Simulation summary

Crystal  System  Functional  Remark  Result
hexagonal La₂O₃  defect pair of an Al substitutional on La and a Hf substitutional on La, charge -1, C1 symmetry, local vibrational mode: the highest of 4 found about its light atoms, mainly a stretch of O-Al  HSE06 at r2SCAN's lattice  its lab check passed, but had no case like this  ω_harm 731 1/cm
the reaction Si3H8* → SiH3SiHSiH3* + H* on Co/Si-terminated CoSi(100) precovered with 2.6 acac per nm²  1.56 nm² cell, acac: acetylacetonate  harmonic transition-state theory on optB88-vdW//rev-vdW-DF2  the same calculation in rev-vdW-DF2 missed its lab check on clean surfaces' barriers; an adsorbate has partly split; it may split as it lands  log10(k_1/s⁻¹), forward step, T = 200 °C 10.8; log10(k_1/s⁻¹), forward step, T = 300 °C 11.2; log10(k_1/s⁻¹), forward step, T = 400 °C 11.6
a-In–Ga–Zn–O with cation ratio In:Ga:Zn = 3:1:1  O atom (bonded to 2 In, 1 Ga and 1 Zn at 1.99 to 2.35 Å), pristine structure from quench run 7  LAK on r2SCAN geometries  such values missed their lab check; a learned potential made the glass  ¹⁷O quadrupolar coupling constant C_Q 3.02 MHz
adsorbate-free W(110)  reaction AlMe* → Al* + Me* (further dissociation; following AlMe3 → AlMe2* + Me* and then AlMe2* → AlMe* + Me*; the grafted Al is bonded to four W of the surface), 1.13 nm² slab cell  transition-state theory on rev-vdW-DF2//r2SCAN+rVV10  not checked against measurements  lg(k/s⁻¹) at 100 °C 2.2; lg(k/s⁻¹) at 200 °C 4.0; lg(k/s⁻¹) at 300 °C 5.3; lg(k/s⁻¹) at 400 °C 6.1